r2SCAN+rVV10 predicts that Br8 Na2 Sn3 (C2/m) has a Sn-s weight at the VB edge of 36 %.
r2SCAN+rVV10 gives Br2 Sn1 (P63/m) a Sn-s weight at the VB edge of 25 %.
r2SCAN+rVV10 predicts that Br5 In1 Sn2 (I4/mcm) has a Sn-s weight at the VB edge of 14 %.